Formula; System; Theory; Remark; Result
H interstitial near the amorphous ZrO2/amorphous Al2O3 interface; z = 3.3 Å into a-ZrO2 (z = 0 at interface 1), nearest bonded atoms 1 O at q = +1 and 2 Zr at q = -1; HSE06; "one site in one model; one charge is only metastable; the glass itself may hold the carrier; this method missed its lab check"; "transition level above valence band of amorphous ZrO2 (+1/0) 5.81 eV; transition level below conduction band of amorphous ZrO2 (+1/0) -0.75 eV; transition level above valence band of amorphous Al2O3 (+1/0) 5.85 eV; transition level below conduction band of amorphous Al2O3 (+1/0) -0.41 eV"
CoCp(CO)2 adsorbed on β-Si3N4(0001) with 6.0 F and 6.0 NH per nm²; molecular adsorption, coverage 0.67 nm⁻²; r2SCAN+rVV10; -; "net Bader charge on the adsorbate 0.03 e; vacuum level shift on adsorption -0.37 eV"